Calculated properties

MgTiCu4In2 (P4/mmm)
functional: PET-OMat-S (machine-learned potential)
average volume per atom: 15.6 Å³ per atom

In3GaAsSb3 (R3m)
functional: r2SCAN
cell length a: 4.483 angstrom
c lattice constant: 44.03 angstrom
ρ: 5.553 g/cm3
avg. NN distance rNN: 2.701 angstrom

Mn2CoIn (P4mm)
functional: PBEsol
remark: doubtful; without LO-TO splitting
top zone-centre optical mode: 264 cm^-1

Sr2AuCu (R3m)
functional: vdW-DF3-opt1
average volume per atom: 31.9 Å³ per atom

TiP2O6F2 (P-3)
functional: rVV10
Hill-averaged shear modulus GH: 25.64 GPa
VRH Young's modulus: 59.73 GPa
c11: 101.7 GPa
c12: -10.94 GPa
c13: 21.81 GPa

PbSi7 (R3)
functional: GFN1-xTB (tight binding)
average volume per atom: 21.7 Å³ per atom

Ba3Mg3AsP2H3 (R3)
functional: MACE-MPA-0 (machine-learned potential)
lowest zone-centre optic mode frequency (negative when imaginary): 63.37 cm^-1

HfAu2Cu (P4/mmm)
functional: r²SCAN+SOC
density of states within about 0.2 eV of the Fermi energy: 0.611 states/eV per atom

Nb2InB2 (Cmmm)
functional: HSE06
average volume per atom: 13.7 Å³ per atom

Cs2RbKCl2F2 (P2/m)
functional: r²SCAN+D3(BJ)
computed Eg: 5.45 eV

RbKCd2As2 (P4mm)
functional: PET-OMAD-S (machine-learned potential)
lowest zone-centre optic mode frequency (negative when imaginary): 65.60 cm^-1
average κL at 300 K: 1.531 W m-1 K-1
in-plane (⊥ c) lattice thermal conductivity at 300 K: 1.942 W m-1 K-1
lattice thermal conductivity in the c direction at 300 K: 0.708 W m-1 K-1
mean phonon thermal conductivity κph at 300 K, excluding phonon-isotope scattering: 1.536 W m-1 K-1

EuOH (R-3m)
functional: PBEsol
average volume per atom: 13.2 Å³ per atom

Rb2Ra2SO2 (C2/m)
functional: PBEsol
Hill-averaged shear modulus GH: 11.67 GPa
VRH Young's modulus: 30.29 GPa
highest Γ-point phonon frequency of the simulation cell: 329.8 cm^-1
formation energy referenced to the C2/m phases of Rb2Ra2O3 and Rb2Ra2S3: -8.193 meV per atom
νH: 0.298
longitudinal sound speed in the polycrystalline material: 2.797 km s⁻¹

CsNO2 (cesium nitrite) (Cm)
functional: r2SCAN
remark: without LO-TO splitting
top zone-centre optical mode: 1349 cm^-1

Ag8Al (I4/mmm)
functional: HSE03
computed Eg: 0.00 eV

Hf3ZrTi2Au3Cu3 (Cmm2), -1.2% uniaxial strain along [001]
functional: MGGAC
computed Eg: 0.00 eV

Rb2AuH5 (I4mm)
functional: PBEsol
heat of formation: -0.20 eV per atom

HfCo3Al2 (P4/mmm)
functional: HSE06
lowest zone-centre optic mode frequency (negative when imaginary): 110.4 cm^-1

Na6Al2As3P (Cm)
functional: PET-OMAD-S+D3(BJ) (machine-learned potential)
remark: doubtful: it relaxed to a cell whose proportions differ from the given one's by over 8%
bulk modulus: 28 GPa

HfNbSn (I4mm)
functional: OFR2
heat of formation: -0.25 eV per atom

CsNaAg2Se2 (P-3m1)
functional: TPSSh
computed Eg: 0.88 eV

Au2CrO2 (P-3m1)
functional: r²SCAN+rVV10
average volume per atom: 12.9 Å³ per atom

CaYTeSe (R3m)
functional: HSE03
computed Eg: 0.00 eV

In3GaAs3Sb (Pm)
functional: r²SCAN+SOC
heat of formation: -0.32 eV per atom